Simulation summary

Crystal, Symmetry, Method, Remark, Formation energy [eV per atom]
Sc2AsSe, P63/mmc, rev-vdW-DF2, doubtful: it includes the strain energy of another functional's geometry, -1.61
BaMg2Zn2, I4/mmm, PET-MAD-S 1.6 (machine-learned potential), -, -0.18
monoclinic HgGa₂PbCl₄, "C2/m, no. 12", PET-OMAD-S (machine-learned potential), -, -0.73
orthorhombic Zr₂AgIn, "Cmmm, no. 65", PET-OMAD-S (machine-learned potential), -, -0.22
tetragonal ZrCuAg₂, "I-4m2, no. 119", HSE06, doubtful: it includes the strain energy of another functional's geometry, 0.03
PbAt2, P63mc, r²SCAN+rVV10, -, -0.83
orthorhombic La₄Pt₄Sb₃As, "Imm2, no. 44", r²SCAN, -, -1.36
rhombohedral Bi₄S₃SeTe₂, "R3m, no. 160", HSE06+D3(BJ), -, -0.37